First-principles data

HSE06 at r²SCAN's lattice run on cubic C in Fd3̄m, substitutional N atom neighboring a substitutional B atom, q = -1, point group Cs finished: average N–C bond length over 2 bonds to the defect N = 1.447 angstrom, B-N bond distance at the defect site = 1.517 angstrom